We ran HSE on a neutral missing Ge atom in a sheet of AlGeTe3 (supercell of 40 atoms) (remark: doubtful) and found that its net spin moment of the cell is 2 μB. When a neutral missing Pu atom in PuCl3 (P63/m) (supercell of 24 atoms) is calculated with mTASK, the net spin moment of the cell is 22 μB and the largest spin moment on one atom is 4.685 μB. We ran GGA-PBEsol on a N dopant on an O site (next to 2 H) in H2FePO5 (C2/c) (with 10% nitrogen) (remark: not the ground state) and found that its net spin moment of the cell is 8.957 μB and its largest spin moment on one atom is 3.537 μB. When a neutral missing H atom (site 2 of 2) in orthorhombic BaH4P2O8 (supercell of 60 atoms) is calculated with r²SCAN, the net spin moment of the cell is 1 μB and the largest spin moment on one atom is 0.496 μB. When a neutral missing Co atom (11-fold site) in Hf2Co12Si7 (P-6) (supercell of 42 atoms) is calculated with r²SCAN (remark: doubtful: the moment doesn't fit the electron count, so bands are partly filled on this k-mesh), the net spin moment of the cell is 9.956 μB and the largest spin moment on one atom is 1.356 μB. We ran r²SCAN on a Mn dopant on a Mo site in beta-ZnMoO4 (1 of 4 replaced) and found that its net spin moment of the cell is 1 μB and its largest spin moment on one atom is 1.148 μB. We ran DFT-LDA on a Mg dopant on a Ni site (site 1 of 2) in α-NiMoO4 (C2/m) (1 of 4 replaced) and found that its net spin moment of the cell is 6 μB and its largest spin moment on one atom is 1.450 μB. When Mo4Cr2S4AsSe7 (Cm) (middle pair) is calculated with GAM (remark: doubtful: the moment doesn't fit the electron count, so bands are partly filled on this k-mesh), the net spin moment of the cell is 8.197 μB and the largest spin moment on one atom is 2.758 μB. When a neutral O self-interstitial in GdNi2O4 (I41/a) (supercell of 28 atoms) is calculated with HSE, the net spin moment of the cell is 32 μB and the largest spin moment on one atom is 6.930 μB. We ran GGA-PBEsol on a Mg dopant on a Na site in CsNaPH (P3m1) (1 of 9 replaced) and found that its net spin moment of the cell is 0.926 μB. When Bi substituting for Te in Ga2Se2Te (I41md) (1 in 6) is calculated with SCAN+rVV10, the net spin moment of the cell is 1 μB and the largest spin moment on one atom is 0.382 μB. We ran r²SCAN on neutral H at an interstitial site in MnNiCl6 (P-31m) (supercell of 24 atoms) and found that its net spin moment of the cell is 16 μB and its largest spin moment on one atom is 3.662 μB. We ran r²SCAN+D3(BJ)-ATM on a neutral missing Cd atom in CaCdPH (P63mc) (supercell of 32 atoms) (remark: doubtful: the moment doesn't fit the electron count, so bands are partly filled on this k-mesh) and found that its net spin moment of the cell is 1.452 μB and its largest spin moment on one atom is 0.277 μB. We ran mBEEF on a Br dopant on a S site (site 3 of 4) in ordered Hf0.5Zr0.5SSe (P3m1) (1 of 12 replaced) (remark: doubtful: the moment doesn't fit the electron count, so bands are partly filled on this k-mesh) and found that its net spin moment of the cell is 0.623 μB and its largest spin moment on one atom is 0.143 μB. We ran r²SCAN on a P dopant on a S site (site 1 of 2) in ordered AgGaS1.5Te0.5 (C2) (1 of 12 replaced) (remark: doubtful) and found that its net spin moment of the cell is 0.333 μB and its largest spin moment on one atom is 0.089 μB. We ran GGA-PBEsol on a Ti dopant on a Sc site in Sc2Zr3N4 (P-3m1) (1 of 8 replaced) (remark: doubtful) and found that its net spin moment of the cell is 1.444 μB. When a neutral H interstitial in Mn2CuAs2O8 (P-1) (26-atom cell) is calculated with r²SCAN, the net spin moment of the cell is 21 μB and the largest spin moment on one atom is 4.345 μB. When a vanadium dopant on a Bi site (site 1 of 3) in nevskite (BiSe) (1 of 18 replaced) is calculated with r²SCAN+D3(BJ) (remark: doubtful: the moment doesn't fit the electron count, so bands are partly filled on this k-mesh), the net spin moment of the cell is 2.576 μB and the largest spin moment on one atom is 2.428 μB. When a neutral Cu antisite on the Mn site in CuMnTe2 (P-4m2) (supercell of 32 atoms) is calculated with HSE, the net spin moment of the cell is 26 μB and the largest spin moment on one atom is 4.483 μB. We ran rev-vdW-DF2 on a neutral F vacancy in PbB2O3F2 (P31m) (24-atom cell) and found that its net spin moment of the cell is 0.999 μB and its largest spin moment on one atom is 0.090 μB. We ran OFR2 on Cd substituting for Y in M'-YTaO4 (P2/c) (1 in 4) and found that its net spin moment of the cell is 1 μB and its largest spin moment on one atom is 0.137 μB. We ran r²SCAN+D3(BJ)-ATM on neutral H at an interstitial site in BiF3 (Pnma) (supercell of 32 atoms) (remark: doubtful: it relaxed to a cell whose proportions differ from the given one's by over 8%) and found that its net spin moment of the cell is 1 μB and its largest spin moment on one atom is 0.224 μB. We ran AM05 on a neutral Li interstitial in BiCrF6 (R-3) (32-atom cell) and found that its net spin moment of the cell is 13 μB and its largest spin moment on one atom is 2.517 μB. We ran GGA-PBEsol on a neutral missing Cl atom in CsZnInCl6 (P312) (supercell of 27 atoms) and found that its net spin moment of the cell is 1 μB and its largest spin moment on one atom is 0.286 μB. We ran r²SCAN+rVV10 on a neutral F interstitial in ScVO3 (Pnma) (40-atom cell) and found that its net spin moment of the cell is 15 μB and its largest spin moment on one atom is 1.644 μB. We ran revTPSS on Re substituting for Si (site 2 of 3) in orthorhombic BaSi2 (Pnma) (1 in 16) and found that its net spin moment of the cell is 1.034 μB and its largest spin moment on one atom is 0.646 μB. We ran GGA-PBEsol on a N dopant on an O site (2-fold site) in ordered Rb1.5Na0.5RuO4 (P-3m1) (1 of 24 replaced) and found that its net spin moment of the cell is 11 μB and its largest spin moment on one atom is 0.839 μB. We ran M06-SX on a Sn dopant on a Te site in NiAs-type MgTe (P63/mmc) (1 of 36 replaced) and found that its net spin moment of the cell is 2 μB and its largest spin moment on one atom is 0.589 μB. When a neutral B vacancy (site 2 of 2) in ErAl3B4O12 (R32) (40-atom cell) is calculated with GGA-PBEsol, the net spin moment of the cell is 9 μB and the largest spin moment on one atom is 2.908 μB. We ran SCAN+rVV10 on neutral H at an interstitial site in Cd5HgSSe5 (R3) (supercell of 24 atoms) (remark: doubtful: the moment doesn't fit the electron count, so bands are partly filled on this k-mesh) and found that its net spin moment of the cell is 0.778 μB and its largest spin moment on one atom is 0.182 μB. We ran r²SCAN on a Ga dopant on a Si site in MgLa2SiO6 (R-3) (1 of 4 replaced) and found that its net spin moment of the cell is 0.999 μB and its largest spin moment on one atom is 0.049 μB. We ran rMS-RPBEl on O substituting for Cl in K4HClBr2 (P2/m) (1 in 4) and found that its net spin moment of the cell is 1 μB.